Relaxed structures from a DFT study of B on C's site next to Mg on Si's site in SiC (P63mc)

They can include metastable forms and reference structures, such as a clean host or a free molecule. Learned potentials proposed many of the starting structures, and made any amorphous part.

A periodic cell (BC199MgSi199, charge -2, net moment 1 μB), relaxed in DD-r2SCAN (15.1% exact exchange):
400
Lattice="15.3472 0 0 -7.6736 13.291 0 0 0 20.0951" pbc="T T T"
Si -0.001 0.001 -0.001
Si 3.069 0.001 -0.001
Si 6.139 0.001 -0.001
Si 9.207 0.001 -0.001
Si 12.277 0.001 -0.001
Si -1.535 2.659 0
Si 1.534 2.659 0
Si 4.605 2.659 -0.001
Si 7.673 2.659 -0.001
Si 10.741 2.659 -0.001
Si -3.069 5.317 0.001
Si -0.001 5.317 0
Si 3.068 5.317 0.001
Si 6.139 5.316 -0.001
Si 9.208 5.316 -0.001
Si -4.604 7.975 0
Si -1.535 7.975 0
Si 1.534 7.975 0
Si 4.603 7.975 0
Si 7.673 7.975 -0.001
Si -6.139 10.633 -0.001
Si -3.069 10.633 0
Si -0.001 10.632 0.001
Si 3.068 10.633 0
Si 6.138 10.633 -0.001
C -0.001 0 1.882
C 3.068 0 1.88
C 6.138 0.001 1.883
C 9.208 0.001 1.883
C 12.278 0 1.88
C -1.535 2.659 1.882
C 1.533 2.659 1.882
C 4.604 2.658 1.883
C 7.673 2.659 1.882
C 10.742 2.658 1.883
C -3.069 5.317 1.884
C -0.001 5.317 1.884
C 3.068 5.317 1.884
C 6.139 5.317 1.883
C 9.207 5.317 1.883
C -4.604 7.976 1.882
C -1.535 7.975 1.884
C 1.534 7.975 1.884
C 4.603 7.976 1.882
C 7.673 7.976 1.88
C -6.14 10.633 1.882
C -3.07 10.632 1.882
C -0.001 10.632 1.884
C 3.069 10.632 1.882
C 6.138 10.633 1.882
Si -0.001 1.772 2.513
Si 3.069 1.772 2.512
Si 6.14 1.774 2.518
Si 9.206 1.774 2.518
Si 12.277 1.772 2.512
Si -1.536 4.431 2.515
Si 1.534 4.431 2.515
Si 4.604 4.431 2.515
Si 7.673 4.428 2.518
Si 10.742 4.431 2.515
Si -3.07 7.089 2.515
Si -0.001 7.089 2.515
Si 3.069 7.089 2.515
Si 6.139 7.089 2.512
Si 9.207 7.089 2.512
Si -4.605 9.747 2.513
Si -1.535 9.747 2.515
Si 1.534 9.747 2.515
Si 4.604 9.747 2.513
Si 7.673 9.747 2.512
Si -6.139 12.405 2.512
Si -3.071 12.405 2.512
Si -0.001 12.406 2.515
Si 3.069 12.405 2.512
Si 6.138 12.405 2.512
C -0.001 1.772 4.399
C 3.066 1.771 4.395
C 6.14 1.773 4.403
C 9.206 1.773 4.403
C 12.28 1.771 4.395
C -1.535 4.431 4.402
C 1.534 4.431 4.402
C 4.603 4.431 4.399
C 7.673 4.429 4.403
C 10.743 4.431 4.399
C -3.07 7.089 4.402
C -0.001 7.089 4.402
C 3.069 7.089 4.402
C 6.139 7.092 4.395
C 9.207 7.092 4.395
C -4.606 9.748 4.399
C -1.535 9.747 4.402
C 1.534 9.747 4.402
C 4.604 9.748 4.399
C 7.673 9.748 4.4
C -6.14 12.405 4.4
C -3.073 12.404 4.395
C -0.001 12.405 4.399
C 3.072 12.404 4.395
C 6.139 12.405 4.4
Si -0.001 0 5.025
Si 3.069 0 5.025
Si 6.135 0 5.025
Si 9.211 0 5.025
Si 12.277 0 5.025
Si 1.535 2.657 5.025
Si 4.602 2.656 5.025
Si 10.744 2.656 5.025
Si 13.812 2.657 5.025
Si -0.001 5.316 5.027
Si 3.071 5.315 5.028
Si 6.14 5.32 5.025
Si 9.206 5.32 5.025
Si 12.275 5.315 5.028
Si -1.536 7.975 5.027
Si 1.535 7.976 5.027
Si 4.605 7.976 5.025
Si 7.673 7.975 5.025
Si 10.741 7.976 5.025
Si -6.14 10.633 5.025
Si -3.071 10.634 5.025
Si -0.001 10.636 5.028
Si 3.07 10.635 5.025
Si 6.139 10.633 5.025
Si 7.673 2.659 5.055
C -0.001 0 6.906
C 3.066 -0.001 6.905
C 12.28 -0.001 6.905
C -1.532 2.657 6.903
C 1.531 2.657 6.903
C 4.593 2.653 6.891
C 7.673 2.659 6.936
C 10.753 2.653 6.891
C -3.07 5.317 6.908
C -0.001 5.317 6.907
C 3.069 5.317 6.908
C 6.138 5.329 6.891
C 9.209 5.329 6.891
C -4.605 7.978 6.903
C -1.535 7.975 6.907
C 1.534 7.975 6.907
C 4.604 7.978 6.903
C 7.673 7.978 6.905
C -6.14 10.634 6.906
C -3.073 10.631 6.903
C -0.001 10.634 6.908
C 3.072 10.632 6.903
C 6.139 10.634 6.906
C -1.545 13.285 6.891
C 1.544 13.285 6.891
Si 1.535 0.886 7.537
Si 4.607 0.889 7.537
Si 10.739 0.889 7.537
Si 13.811 0.886 7.537
Si -0.001 3.542 7.537
Si 3.068 3.541 7.543
Si 12.278 3.541 7.543
Si -1.537 6.202 7.538
Si 1.536 6.202 7.538
Si 4.607 6.205 7.543
Si 7.673 6.199 7.537
Si 10.739 6.205 7.543
Si -3.072 8.862 7.537
Si -0.001 8.863 7.538
Si 3.071 8.862 7.537
Si 6.139 8.861 7.537
Si 9.207 8.861 7.537
Si -4.605 11.52 7.537
Si -1.539 11.521 7.543
Si 1.538 11.521 7.543
Si 4.604 11.52 7.537
Si 7.673 11.519 7.537
Si 7.673 0.856 7.558
Si 6.112 3.56 7.558
Si 9.234 3.56 7.558
C 7.673 0.679 9.365
C 1.531 0.884 9.426
C 4.602 0.885 9.423
C 10.744 0.885 9.423
C 13.815 0.884 9.426
C -0.001 3.545 9.424
C 3.027 3.542 9.427
C 12.319 3.542 9.427
C 5.958 3.649 9.365
C 9.388 3.649 9.365
C -1.532 6.205 9.426
C 1.53 6.205 9.426
C 4.585 6.241 9.427
C 7.673 6.205 9.423
C 10.761 6.241 9.427
C -3.07 8.861 9.424
C -0.001 8.857 9.426
C 3.069 8.861 9.424
C 6.139 8.865 9.426
C 9.208 8.865 9.426
C -4.608 11.517 9.426
C -1.559 11.484 9.427
C 1.557 11.484 9.427
C 4.607 11.517 9.426
C 7.673 11.519 9.426
Mg 7.673 2.659 9.944
Si -0.001 0 10.046
Si 3.075 0.004 10.045
Si 12.271 0.004 10.045
Si -1.523 2.66 10.047
Si 1.522 2.66 10.047
Si 4.59 2.68 10.034
Si 10.756 2.68 10.034
Si -3.07 5.317 10.041
Si -0.001 5.316 10.044
Si 3.069 5.317 10.041
Si 6.113 5.318 10.034
Si 9.233 5.318 10.034
Si -4.598 7.985 10.047
Si -1.536 7.975 10.044
Si 1.535 7.975 10.044
Si 4.597 7.985 10.047
Si 7.673 7.968 10.044
Si -6.14 10.634 10.046
Si -3.075 10.622 10.047
Si -0.001 10.633 10.041
Si 3.074 10.622 10.047
Si 6.139 10.634 10.046
Si -1.524 13.269 10.034
Si 1.523 13.269 10.034
C -0.001 -0.001 11.933
C -1.521 2.657 11.933
C 1.52 2.657 11.933
C 4.557 2.656 11.928
C 10.789 2.656 11.928
C -3.068 5.318 11.931
C -0.001 5.317 11.931
C 3.067 5.318 11.931
C 6.117 5.358 11.928
C 9.229 5.358 11.928
C -4.599 7.988 11.933
C -1.535 7.975 11.931
C 1.534 7.975 11.931
C 4.598 7.988 11.933
C 7.673 7.982 11.933
C -6.141 10.634 11.933
C -3.079 10.622 11.933
C -0.001 10.631 11.931
C 3.078 10.622 11.933
C 6.139 10.634 11.933
C -4.611 13.288 11.933
C -1.561 13.252 11.928
C 1.559 13.252 11.928
C 4.61 13.288 11.933
B 7.673 2.659 12.146
Si 6.078 1.738 12.559
Si 9.268 1.738 12.559
Si -0.001 1.772 12.561
Si 3.054 1.775 12.554
Si 12.292 1.775 12.554
Si -1.536 4.43 12.555
Si 1.535 4.43 12.555
Si 4.61 4.427 12.552
Si 10.736 4.427 12.552
Si 7.673 4.5 12.559
Si -3.071 7.089 12.555
Si -0.001 7.089 12.555
Si 3.07 7.089 12.555
Si 6.129 7.101 12.554
Si 9.217 7.101 12.554
Si -4.605 9.747 12.561
Si -1.536 9.748 12.555
Si 1.535 9.748 12.555
Si 4.604 9.747 12.561
Si 7.673 9.748 12.557
Si -6.14 12.405 12.557
Si -3.075 12.391 12.554
Si -0.001 12.413 12.552
Si 3.074 12.391 12.555
Si 6.139 12.405 12.557
C -0.001 7.089 14.449
C -0.001 1.771 14.454
C 3.06 1.771 14.452
C 6.11 1.756 14.478
C 9.236 1.756 14.478
C 12.286 1.771 14.452
C -1.535 4.431 14.45
C 1.534 4.431 14.45
C 4.605 4.43 14.453
C 10.741 4.43 14.453
C 7.673 4.464 14.478
C -3.07 7.089 14.45
C 3.069 7.089 14.45
C 6.135 7.097 14.452
C 9.211 7.097 14.452
C -4.606 9.748 14.454
C -1.536 9.747 14.45
C 1.535 9.747 14.45
C 4.605 9.748 14.454
C 7.673 9.749 14.451
C -6.141 12.404 14.451
C -3.076 12.399 14.452
C -0.001 12.407 14.453
C 3.075 12.399 14.452
C 6.14 12.404 14.451
Si 7.673 2.659 15.03
Si -0.001 0 15.069
Si 3.068 0 15.068
Si 12.278 0 15.068
Si -1.534 2.658 15.07
Si 1.533 2.658 15.07
Si 4.598 2.655 15.074
Si 10.748 2.655 15.074
Si -0.001 5.316 15.067
Si 3.073 5.315 15.066
Si 6.139 5.324 15.074
Si 9.207 5.324 15.074
Si 12.273 5.315 15.066
Si -4.605 7.976 15.07
Si -1.536 7.975 15.067
Si 1.535 7.975 15.067
Si 4.604 7.976 15.07
Si 7.673 7.976 15.067
Si -6.14 10.633 15.069
Si -3.071 10.633 15.07
Si -0.001 10.637 15.066
Si 3.07 10.633 15.07
Si 6.139 10.633 15.069
Si -1.541 13.289 15.074
Si 1.54 13.289 15.074
C 7.673 2.659 16.943
C -0.001 0 16.956
C 3.068 0 16.956
C 12.278 0 16.956
C -1.534 2.66 16.957
C 1.533 2.66 16.957
C 4.598 2.661 16.963
C 10.748 2.661 16.963
C -3.069 5.318 16.956
C -0.001 5.317 16.955
C 3.068 5.318 16.956
C 6.134 5.32 16.963
C 9.212 5.32 16.963
C -4.603 7.975 16.957
C -1.535 7.975 16.955
C 1.534 7.975 16.955
C 4.602 7.975 16.957
C 7.673 7.976 16.956
C -6.14 10.633 16.956
C -3.069 10.632 16.957
C -0.001 10.632 16.956
C 3.068 10.632 16.957
C 6.138 10.633 16.956
C -1.536 13.286 16.963
C 1.535 13.286 16.963
Si 1.535 0.887 17.582
Si 4.605 0.887 17.583
Si 7.673 0.889 17.577
Si 10.741 0.887 17.583
Si 13.811 0.887 17.582
Si -0.001 3.545 17.583
Si 3.069 3.546 17.586
Si 6.141 3.543 17.577
Si 9.205 3.543 17.577
Si 12.278 3.546 17.586
Si -1.535 6.203 17.582
Si 1.534 6.203 17.582
Si 4.602 6.203 17.586
Si 7.673 6.202 17.583
Si 10.744 6.203 17.585
Si -3.07 8.861 17.583
Si -0.001 8.861 17.582
Si 3.068 8.861 17.583
Si 6.138 8.86 17.582
Si 9.208 8.86 17.582
Si -4.604 11.519 17.582
Si -1.534 11.518 17.586
Si 1.533 11.518 17.586
Si 4.603 11.519 17.582
Si 7.673 11.519 17.583
C 1.534 0.887 19.473
C 4.603 0.886 19.475
C 7.673 0.887 19.472
C 10.743 0.886 19.475
C 13.812 0.887 19.473
C -0.001 3.546 19.474
C 3.068 3.546 19.476
C 6.139 3.544 19.472
C 9.207 3.544 19.472
C 12.278 3.546 19.476
C -1.535 6.203 19.474
C 1.534 6.203 19.474
C 4.602 6.203 19.476
C 7.673 6.203 19.475
C 10.744 6.203 19.476
C -3.069 8.861 19.474
C -0.001 8.86 19.474
C 3.068 8.861 19.474
C 6.138 8.861 19.473
C 9.208 8.861 19.473
C -4.604 11.519 19.473
C -1.535 11.518 19.476
C 1.534 11.518 19.476
C 4.603 11.519 19.473
C 7.673 11.519 19.473

A periodic cell (BC199MgSi199, charge -3), relaxed in DD-r2SCAN (15.1% exact exchange):
400
Lattice="15.3472 0 0 -7.6736 13.291 0 0 0 20.0951" pbc="T T T"
Si 0 0.001 -0.002
Si -1.535 2.66 0
Si 1.534 2.66 0
Si -3.069 5.317 0.002
Si 0 5.317 0
Si 3.068 5.317 0.002
Si -4.603 7.974 0
Si -1.535 7.975 0
Si 1.534 7.975 0
Si 4.603 7.974 0
Si -6.138 10.633 -0.002
Si -3.069 10.632 0
Si 0 10.632 0.002
Si 3.068 10.632 0
Si 6.138 10.633 -0.002
C 0 0 1.882
C 3.068 -0.001 1.879
C 6.138 0 1.88
C 9.208 0 1.88
C 12.279 -0.001 1.879
C -1.534 2.659 1.882
C 1.533 2.659 1.882
C 4.604 2.658 1.881
C 7.673 2.658 1.879
C 10.743 2.658 1.881
C -3.068 5.317 1.884
C 0 5.317 1.884
C 3.068 5.317 1.884
C 6.138 5.317 1.881
C 9.208 5.317 1.881
C -4.604 7.976 1.882
C -1.535 7.975 1.884
C 1.534 7.975 1.884
C 4.603 7.976 1.882
C 7.673 7.976 1.879
C -6.139 10.633 1.882
C -3.07 10.632 1.882
C 0 10.632 1.884
C 3.07 10.632 1.882
C 6.139 10.633 1.882
Si 0 1.772 2.514
Si 3.069 1.772 2.511
Si 6.141 1.774 2.515
Si 9.206 1.774 2.515
Si 12.278 1.772 2.511
Si -1.535 4.43 2.516
Si 1.535 4.43 2.516
Si 4.604 4.43 2.514
Si 7.673 4.428 2.515
Si 10.742 4.43 2.514
Si -3.07 7.089 2.516
Si 0 7.089 2.516
Si 3.07 7.089 2.516
Si 6.139 7.089 2.511
Si 9.208 7.089 2.511
Si -4.605 9.747 2.514
Si -1.535 9.747 2.516
Si 1.534 9.747 2.516
Si 4.604 9.747 2.514
Si 7.673 9.747 2.513
Si -6.139 12.405 2.513
Si -3.07 12.405 2.51
Si 0 12.406 2.514
Si 3.07 12.405 2.51
Si 6.138 12.405 2.513
C 0 1.771 4.4
C 3.065 1.77 4.393
C 6.139 1.773 4.397
C 9.207 1.773 4.397
C 12.281 1.77 4.393
C -1.535 4.43 4.403
C 1.534 4.43 4.403
C 4.603 4.431 4.397
C 7.673 4.429 4.397
C 10.743 4.431 4.397
C -3.07 7.089 4.403
C 0 7.089 4.403
C 3.069 7.089 4.403
C 6.139 7.093 4.393
C 9.208 7.093 4.393
C -4.605 9.747 4.4
C -1.535 9.747 4.402
C 1.535 9.747 4.402
C 4.605 9.747 4.4
C 7.673 9.748 4.4
C -6.14 12.404 4.4
C -3.074 12.403 4.393
C 0 12.405 4.397
C 3.073 12.403 4.393
C 6.14 12.404 4.4
Si 0 0 5.026
Si 3.069 0 5.026
Si 6.134 0.001 5.023
Si 9.212 0.001 5.023
Si 12.277 0 5.026
Si 1.535 2.656 5.027
Si 4.602 2.654 5.023
Si 7.673 2.658 5.05
Si 10.744 2.654 5.023
Si 13.811 2.656 5.027
Si 0 5.315 5.029
Si 3.073 5.314 5.03
Si 6.141 5.32 5.023
Si 9.205 5.32 5.023
Si 12.274 5.314 5.03
Si -1.536 7.975 5.029
Si 1.536 7.975 5.029
Si 4.606 7.975 5.027
Si 7.673 7.975 5.026
Si 10.74 7.975 5.027
Si -6.139 10.633 5.026
Si -3.071 10.635 5.026
Si 0 10.637 5.03
Si 3.071 10.635 5.026
Si 6.139 10.633 5.026
C 0 -0.001 6.906
C -1.533 2.657 6.904
C 1.532 2.657 6.904
C 4.592 2.651 6.884
C 7.673 2.658 6.922
C 10.755 2.651 6.884
C 0 5.316 6.908
C 3.071 5.316 6.908
C 6.139 5.331 6.884
C 9.207 5.331 6.884
C 12.276 5.316 6.908
C -4.605 7.977 6.904
C -1.535 7.975 6.908
C 1.535 7.975 6.908
C 4.604 7.977 6.904
C 7.673 7.978 6.905
C -6.14 10.633 6.906
C -3.072 10.632 6.904
C 0 10.635 6.908
C 3.072 10.632 6.904
C 6.139 10.633 6.906
C -4.608 13.289 6.905
C -1.548 13.285 6.884
C 1.547 13.285 6.884
C 4.607 13.289 6.905
Si 1.536 0.886 7.539
Si 4.61 0.89 7.537
Si 10.737 0.89 7.537
Si 13.811 0.886 7.539
Si 0 3.541 7.539
Si 3.073 3.539 7.546
Si 12.274 3.539 7.546
Si -1.538 6.201 7.541
Si 1.537 6.201 7.541
Si 4.611 6.202 7.546
Si 7.673 6.196 7.537
Si 10.736 6.202 7.546
Si -3.073 8.863 7.539
Si 0 8.864 7.541
Si 3.072 8.863 7.539
Si 6.139 8.86 7.539
Si 9.207 8.86 7.539
Si -4.604 11.52 7.539
Si -1.538 11.525 7.546
Si 1.537 11.525 7.546
Si 4.603 11.52 7.539
Si 7.673 11.519 7.538
Si 7.673 0.857 7.552
Si 6.113 3.559 7.552
Si 9.233 3.559 7.552
C 7.673 0.67 9.341
C 5.952 3.652 9.341
C 9.395 3.652 9.341
C 1.531 0.884 9.427
C 4.603 0.886 9.422
C 10.743 0.886 9.422
C 13.815 0.884 9.427
C 0 3.544 9.425
C 3.029 3.54 9.428
C 12.318 3.54 9.428
C -1.532 6.204 9.427
C 1.531 6.204 9.427
C 4.587 6.24 9.428
C 7.673 6.203 9.422
C 10.76 6.24 9.428
C -3.07 8.861 9.425
C 0 8.857 9.427
C 3.07 8.861 9.425
C 6.139 8.865 9.427
C 9.207 8.865 9.427
C -4.608 11.518 9.427
C -1.559 11.486 9.428
C 1.558 11.486 9.428
C 4.608 11.518 9.427
C 7.673 11.519 9.427
Si 0 0 10.048
Si 3.079 0.006 10.047
Si 12.267 0.006 10.047
Si -1.526 2.66 10.049
Si 1.525 2.66 10.049
Si 4.602 2.681 10.038
Mg 7.673 2.658 9.986
Si 10.744 2.681 10.038
Si 0 5.316 10.045
Si 3.072 5.315 10.043
Si 6.118 5.306 10.038
Si 9.229 5.306 10.038
Si 12.274 5.315 10.043
Si -4.598 7.982 10.049
Si -1.536 7.975 10.045
Si 1.535 7.975 10.045
Si 4.598 7.982 10.049
Si 7.673 7.963 10.047
Si -6.139 10.633 10.048
Si -3.073 10.624 10.049
Si 0 10.637 10.043
Si 3.073 10.624 10.049
Si 6.139 10.633 10.048
Si -1.516 13.278 10.038
Si 1.515 13.278 10.038
C 0 -0.001 11.934
C -1.522 2.656 11.935
C 1.521 2.656 11.935
C 4.563 2.657 11.931
C 10.783 2.657 11.931
C -3.068 5.318 11.932
C 0 5.317 11.932
C 3.067 5.318 11.932
C 6.12 5.353 11.931
C 9.227 5.353 11.931
C -4.6 7.988 11.935
C -1.535 7.975 11.932
C 1.534 7.975 11.932
C 4.6 7.988 11.935
C 7.673 7.981 11.934
C -6.14 10.634 11.934
C -3.079 10.623 11.935
C 0 10.631 11.932
C 3.078 10.623 11.935
C 6.14 10.634 11.934
C -4.609 13.288 11.934
C -1.557 13.257 11.931
C 1.556 13.257 11.931
C 4.609 13.288 11.934
B 7.673 2.658 12.107
Si 0 1.773 12.561
Si 3.064 1.778 12.554
Si 6.124 1.764 12.56
Si 9.223 1.764 12.56
Si 12.282 1.778 12.554
Si -1.538 4.429 12.554
Si 1.537 4.429 12.554
Si 4.618 4.422 12.552
Si 7.673 4.448 12.56
Si 10.729 4.422 12.552
Si -3.072 7.087 12.554
Si 0 7.089 12.554
Si 3.072 7.087 12.554
Si 6.131 7.09 12.554
Si 9.215 7.09 12.554
Si -4.604 9.747 12.561
Si 4.603 9.747 12.561
Si 7.673 9.745 12.557
Si -1.535 9.75 12.554
Si 1.534 9.75 12.554
Si -6.138 12.406 12.557
Si -3.067 12.398 12.554
Si 0 12.421 12.552
Si 3.067 12.398 12.554
Si 6.137 12.406 12.557
C 0 7.089 14.449
C 6.091 1.745 14.489
C 9.255 1.745 14.489
C 0 1.771 14.455
C 3.057 1.77 14.453
C 12.289 1.77 14.453
C -1.535 4.43 14.451
C 1.534 4.43 14.451
C 4.608 4.428 14.456
C 10.739 4.428 14.456
C 7.673 4.485 14.489
C -3.07 7.089 14.451
C 3.069 7.089 14.451
C 6.134 7.1 14.453
C 9.212 7.1 14.453
C -4.605 9.747 14.455
C -1.535 9.747 14.451
C 1.535 9.747 14.451
C 4.605 9.747 14.455
C 7.673 9.749 14.452
C -6.141 12.404 14.452
C -3.077 12.396 14.453
C 0 12.409 14.456
C 3.077 12.396 14.453
C 6.14 12.404 14.452
Si 7.673 2.658 14.974
Si 0 0 15.068
Si 3.07 0.001 15.066
Si 6.128 0.002 15.076
Si 9.218 0.002 15.076
Si 12.276 0.001 15.066
Si 4.6 2.649 15.076
Si 10.746 2.649 15.076
Si -1.535 2.657 15.068
Si 1.535 2.657 15.068
Si 0 5.315 15.066
Si 3.077 5.312 15.065
Si 6.145 5.325 15.076
Si 9.201 5.325 15.076
Si 12.27 5.312 15.065
Si -4.606 7.975 15.068
Si -1.536 7.975 15.066
Si 1.535 7.975 15.066
Si 4.605 7.975 15.068
Si 7.673 7.973 15.066
Si -6.14 10.633 15.068
Si -3.071 10.634 15.068
Si 0 10.642 15.065
Si 3.07 10.634 15.068
Si 6.139 10.633 15.068
C 7.673 2.658 16.928
C 0 0 16.957
C 3.069 0 16.957
C 12.278 0 16.957
C -1.534 2.66 16.958
C 1.533 2.66 16.958
C 4.596 2.663 16.968
C 10.751 2.663 16.968
C -3.067 5.318 16.957
C 0 5.317 16.955
C 3.067 5.318 16.957
C 6.131 5.321 16.968
C 9.216 5.321 16.968
C -4.602 7.975 16.958
C -1.534 7.974 16.955
C 1.534 7.974 16.955
C 4.602 7.975 16.958
C 7.673 7.975 16.957
C -6.139 10.633 16.957
C -3.069 10.631 16.958
C 0 10.63 16.957
C 3.068 10.631 16.958
C 6.139 10.633 16.957
C -1.535 13.282 16.968
C 1.535 13.282 16.968
Si 1.536 0.887 17.581
Si 4.607 0.888 17.581
Si 7.673 0.895 17.57
Si 10.74 0.888 17.581
Si 13.811 0.887 17.581
Si 0 3.545 17.582
Si 3.07 3.546 17.586
Si 6.146 3.54 17.57
Si 9.201 3.54 17.57
Si 12.277 3.546 17.586
Si -1.535 6.202 17.58
Si 1.535 6.202 17.58
Si 4.603 6.201 17.586
Si 7.673 6.199 17.581
Si 10.744 6.201 17.586
Si -3.07 8.861 17.582
Si 0 8.861 17.58
Si 3.069 8.861 17.582
Si 6.138 8.859 17.581
Si 9.208 8.859 17.581
Si -4.603 11.52 17.581
Si -1.533 11.519 17.586
Si 1.532 11.519 17.586
Si 4.602 11.52 17.581
Si 7.673 11.519 17.581
C 1.534 0.887 19.473
C 4.603 0.886 19.475
C 7.673 0.887 19.47
C 10.744 0.886 19.475
C 13.813 0.887 19.473
C 0 3.546 19.474
C 3.067 3.547 19.478
C 6.139 3.544 19.47
C 9.207 3.544 19.47
C 12.28 3.547 19.478
C -1.534 6.203 19.474
C 1.533 6.203 19.474
C 4.601 6.204 19.478
C 7.673 6.204 19.475
C 10.746 6.204 19.478
C -3.069 8.86 19.474
C 0 8.86 19.474
C 3.068 8.86 19.474
C 6.138 8.861 19.473
C 9.209 8.861 19.473
C -4.604 11.518 19.473
C -1.534 11.516 19.478
C 1.534 11.516 19.478
C 4.603 11.518 19.473
C 7.673 11.519 19.474
Si 3.07 0.001 20.092
Si 6.14 0.001 20.092
Si 9.206 0.001 20.092
Si 12.277 0.001 20.092
Si 4.606 2.659 20.092
Si 7.673 2.658 20.091
Si 10.741 2.659 20.092
Si 6.139 5.314 20.092
Si 9.208 5.314 20.092
Si 7.673 7.974 20.092
